Formula & Case & Functional & Wire-grid extinction ratio at 232 nm [dB] & Wire-grid transmittance at 232 nm [%] \\
\hline
rutile (titania) & gap: HSE06, wavelength: 232, period: 94, width: 28, height: 140 & Meep, on r²SCAN+U with the gap of HSE06 & 48.3 & 42 \\